Simulation summary

Formula & Theory & Remark & log10 of the site-normalized forward rate constant in s⁻¹ at unit coverages, 200 °C & log10 of the site-normalized forward rate constant in s⁻¹ at unit coverages, 300 °C & log10 of the site-normalized forward rate constant in s⁻¹ at unit coverages, 400 °C & log10(k$_{rev}$/s⁻¹) at 300 °C, per site at unit coverages \\
\hline
elementary step *AlI + *H → *Al + *HI on the Al-terminated (110) surface of Al$_3$Ti & harmonic transition-state theory on r2SCAN+rVV10//rev-vdW-DF2 & the same calculation in rev-vdW-DF2 missed its lab check on barriers; only an estimate, as no saddle converged & -9.7 & -5.7 & -2.8 & 8.5 \\